First-principles data

At the r2SCAN level, orthorhombic Cr₅B₆ (Cmmm, #65) shows a DOS within ~0.4 eV of E_F of 0.597 states/eV per atom.

At the HSE06 level, the tetragonal InGa₂Sn(100) surface (P4/nmm, #129) (film thickness 7.4 Å) (remark: doubtful: it includes the strain energy of another functional's geometry) shows a surface energy σ of 0.30 J m-2.

At the PET-OMat-S+D3(BJ) (machine-learned potential) level, monoclinic Ac₄Se₂TeSH₄ (C2/m, #12) shows a modulus of rigidity (Hill average) of 44.05 GPa, an aggregate Young's modulus Y (VRH) of 109.6 GPa, a largest normal-mode wavenumber at the simulation cell's Brillouin-zone center of 1150 cm⁻¹, an aggregate shear-wave velocity V_S of 2.331 km/s and a Debye temperature Θ_D from the average sound velocity of 279.1 K.

According to SevenNet-0 (machine-learned potential), tetragonal ZrPd₅Zn₄ (P4/mmm, #123) (remark: doubtful: it relaxed to a cell whose proportions differ from the given one's by over 8%) has a frequency of the lowest Γ-point optical mode (negative values denote imaginary frequencies) of 39.55 cm⁻¹.

At the HSEsol level, the trigonal LaAu₂ZnGa₂(112̄0) surface (P3̄m1, #164) (film thickness 6.6 Å) (remark: doubtful: it includes the strain energy of another functional's geometry) shows a surface energy σ of 1.21 J m-2.

At the HSE06 level, orthorhombic TiSi₂C₃ (Imm2, #44) shows a cell parameter a of 3.135 Å, a lattice parameter b of 9.551 Å, a c of 4.481 Å, a mass density of 3.467 g/cc, an average distance from each atom to its closest neighbor of 1.909 Å and a shortest interatomic contact of 1.888 Å.

At the r2SCAN level, the (11-20) surface of CdGa4Sb4S (R3m) (6.4 Å film) shows an electron affinity χ of 4.43 eV.

According to r2SCAN, rhombohedral CaNi₄O₈ (R3̄m, #166) (remark: doubtful: the average over energy may be far from the value at the Fermi level itself, and can even change the other way) has a DOS within ~0.4 eV of E_F of 0.293 states/eV per atom and a spin polarization near the Fermi level of 12.82 %.

According to optB88-vdW, the point defect P_S (site 2 of 3) in monoclinic ordered GeS₁.₅Se₀.₅ (Cm, #8) (doped with 8.33% phosphorus) has a total spin moment m_s of the cell of 1 μB and a maximum local spin moment of 0.325 μB.

At the PBEsol level, the hexagonal ScRuIn(101̄0) surface (P6̄2m, #189) (film thickness 10.9 Å) shows a surface energy σ of 1.55 J m-2.

According to r2SCAN, orthorhombic Sc₂PdCuAl₄ (Amm2, #38) has a cell volume per atom of 16.7 Å³/atom.

According to r2SCAN, the point defect Ta_Cu in infinite-layer CaCuO₂ (1 out of 8) has a DOS within ~0.4 eV of E_F of 0.195 states/eV per atom.